{"formula": "CdIn2O4", "sg": "P-42m, No. 111", "xc": "PBEsol", "formation energy per atom [eV/atom]": -1.24}
{"formula": "Sr2CdSb2", "sg": "Cmc21", "xc": "LDA", "remark": "doubtful: it includes the strain energy of another functional's geometry", "formation energy per atom [eV/atom]": -0.86}
{"formula": "SrPdFeAl5", "sg": "Imm2, No. 44", "xc": "PET-OMat-S (machine-learned potential)", "formation energy per atom [eV/atom]": -0.41}
{"formula": "Cs2SiCl5Br", "sg": "I4mm", "xc": "HSE06", "formation energy per atom [eV/atom]": -1.60}
{"formula": "MnFe5Ni2", "sg": "P4_2/mmc, No. 131", "xc": "r2SCAN", "formation energy per atom [eV/atom]": 0.02}
{"formula": "InAlS2", "sg": "R-3m, No. 166", "xc": "RPA@r²SCAN", "formation energy per atom [eV/atom]": -1.02}
{"formula": "Pt3SnSb2", "sg": "Cmcm, No. 63", "xc": "HSE06", "formation energy per atom [eV/atom]": -0.60}
{"formula": "NbMoSi3C5", "sg": "P3m1", "xc": "vdW-DF-C09", "remark": "doubtful: it includes the strain energy of another functional's geometry", "formation energy per atom [eV/atom]": 0.05}
{"formula": "Sc5AsSe4", "sg": "Immm", "xc": "vdW-DF3-opt1", "remark": "doubtful: it includes the strain energy of another functional's geometry", "formation energy per atom [eV/atom]": -1.67}
{"formula": "NbSn3S2Se6", "sg": "P3m1, No. 156", "xc": "rev-vdW-DF2", "formation energy per atom [eV/atom]": -0.48}
{"formula": "MoWCo3", "sg": "Cc, No. 9", "xc": "r2SCAN", "formation energy per atom [eV/atom]": 0.25}
{"formula": "YLuAu4O8", "sg": "I-4", "xc": "optPBE-vdW", "remark": "doubtful: it includes the strain energy of another functional's geometry", "formation energy per atom [eV/atom]": -1.49}
{"formula": "BaLaFe2O5", "sg": "P4/mmm, No. 123", "xc": "PBEsol", "formation energy per atom [eV/atom]": -2.29}
{"formula": "Ti5Mn3", "sg": "P4/mmm", "xc": "r2SCAN", "remark": "doubtful: it includes the strain energy of another functional's geometry", "formation energy per atom [eV/atom]": -0.04}
{"formula": "MgLuCu2", "sg": "Cmcm, No. 63", "xc": "r2SCAN", "formation energy per atom [eV/atom]": -0.13}
{"formula": "BaSrSc4O8", "sg": "P1, No. 1", "xc": "LDA", "remark": "doubtful: it includes the strain energy of another functional's geometry", "formation energy per atom [eV/atom]": -3.58}
{"formula": "HfTaSe4", "sg": "P-3m1, No. 164", "xc": "vdW-DF3-opt2", "formation energy per atom [eV/atom]": -1.07}
{"formula": "BaPdPO6", "sg": "P312, No. 149", "xc": "TM", "formation energy per atom [eV/atom]": -1.70}
{"formula": "Re5Fe", "sg": "Cmmm", "xc": "PET-OMat-S (machine-learned potential)", "formation energy per atom [eV/atom]": 0.08}
{"formula": "RbAgSiBr6", "sg": "P312, No. 149", "xc": "LDA", "formation energy per atom [eV/atom]": -1.15}
{"formula": "Hf4Ru8SnGe3", "sg": "Pm-3m, No. 221", "xc": "PET-OMat-S (machine-learned potential)", "formation energy per atom [eV/atom]": -0.61}
{"formula": "ScPtPd2", "sg": "P4/mmm", "xc": "AM05", "remark": "doubtful: it includes the strain energy of another functional's geometry", "formation energy per atom [eV/atom]": -0.91}
{"formula": "Pd4In3Sn2", "sg": "C2/m, No. 12", "xc": "r2SCAN", "remark": "doubtful: it includes the strain energy of another functional's geometry", "formation energy per atom [eV/atom]": -0.40}
{"formula": "Sr6CTeCl6", "sg": "P4/mmm, No. 123", "xc": "r²SCAN+rVV10", "formation energy per atom [eV/atom]": -2.02}